First-principles data

rev-vdW-DF2 gives a nanosheet of PbO (lead oxide) (Pnma) (4-layer) an E_vac − E_VBM of 4.7 eV.
PBEsol+D3(BJ) gives BaBePH(11-20) surface (P3m1) (17.9-Å-thick slab) an E_vac − E_VBM of 3.7 eV.
vdW-DF2 gives the (1 0 0) face of CdZnS2 (cadmium zinc sulfide) (Pna2_1) (10.2-Å-thick slab) an E_vac − E_VBM of 6.3 eV.
r2SCAN predicts that the (0 1 0) face of InAl2As3 (indium aluminum arsenide) (Cc) (12.3-Å-thick slab) has an E_vac − E_VBM of 5.4 eV.
PBEsol predicts that a sheet of In2TeS (remark: doubtful) has an E_vac − E_VBM of 5.6 eV.
HISS+SOC gives a nanosheet of Ca2PbBr6 (calcium lead bromide) (C2/m) (number of layers: 1) an E_vac − E_VBM of 8.0 eV.
r2SCAN gives the (110) surface of pyrite-type MgTe2 (Pa-3) (5.0 Å film) an E_vac − E_VBM of 5.2 eV.
LDA predicts that Pb2Sn2S3Te(1 0 0) surface (P-1) (20.7-Å-thick slab) (remark: doubtful: the cells may differ in a second way, such as a distortion that only some of them made, so their differences needn't come from the stated change) has an E_vac − E_VBM of 4.7 eV.
optB88-vdW predicts that the (11-20) face of BaZn2Sb2 (barium zinc antimonide) (P-3m1) (9.1-Å-thick slab) has an E_vac − E_VBM of 3.4 eV.
GAM predicts that Rb2P2MnS6(0 1 0) surface (P2_1/c) (18.3-Å-thick slab) has an E_vac − E_VBM of 4.5 eV.
TASK predicts that the (0 0 1) face of BaSnF6 (barium tin fluoride) (Fm-3m) (4.5-Å-thick slab) has an E_vac − E_VBM of 8.9 eV.
HSE12 predicts that PbSnSTe(0 1 0) surface (P2_1/m) (6.5-Å-thick slab) has an E_vac − E_VBM of 4.8 eV.